At the GGA-PBE level, trigonal YGa₅N₆ (P3m1) (remark: without LO-TO splitting) shows an ω_max(Γ) of 717 cm⁻¹.

At the SevenNet-0 (machine-learned potential) level, rhombohedral Nb₂LiNaO₆ (R3) shows an enthalpy of formation of -2.47 eV atom⁻¹.